DFT results

formula & space group & functional & remark & electron effective mass m* [mₑ] \\
\hline
Au2 Cs3 P2 Rb1 & Pm & DFT-HSE06 & doubtful & 0.43 \\
Ti3Mn3IrRh2Sn3 & Imm2 & r²SCAN+rVV10 & doubtful: the gap is so narrow that the bands may be inverted & 1.89 \\
PbSb2O6 & C2/m & vdW-DF2 & - & 0.52 \\
Br4 F4 K1 Rb3 & Amm2 & DFT-PBEsol & - & 1.01 \\